With PBEsol+SOC, we obtain for CaPtIn₂ [Cmcm] a Drude plasma energy of 4.5 eV, an rms Fermi velocity of 0.64 ×10⁶ m/s, an ω_log of 11 meV, an α²F(ω)/ω-weighted RMS phonon energy of 14 meV, an electron-phonon coupling constant λ times mean square phonon energy of 54 meV² and a phonon energy ħω where cumulative λ(ω) reaches λ/2 of 12 meV. With r2SCAN meta-GGA, we obtain for YPt₂B [P6₂22] a Drude plasma energy of 1.6 eV, an rms Fermi velocity of 0.26 ×10⁶ m/s, a N_↑(EF) + N_↓(EF) of 0.24 per eV per atom, an electron-phonon coupling strength of 0.14, a transport electron-phonon coupling constant of 0.20 and a phonon energy at which the cumulative transport electron-phonon coupling reaches half its total of 14 meV. With r2SCAN meta-GGA, we obtain for Nb₅Ge₃ [I4/mcm] a Drude plasma energy of 3.7 eV, an rms Fermi velocity of 0.46 ×10⁶ m/s, a N_↑(EF) + N_↓(EF) of 0.42 per eV per atom, an electron-phonon coupling strength of 0.43, a transport electron-phonon coupling constant of 0.42 and a phonon energy at which the cumulative transport electron-phonon coupling reaches half its total of 19 meV. With r2SCAN meta-GGA, we obtain for TbZnSn [P6₃/mmc] a Drude plasma energy of 2.3 eV, an rms Fermi velocity of 0.56 ×10⁶ m/s, a N_↑(EF) + N_↓(EF) of 0.15 per eV per atom, an electron-phonon coupling strength of 0.13, a transport electron-phonon coupling constant of 0.14 and a phonon energy at which the cumulative transport electron-phonon coupling reaches half its total of 13 meV.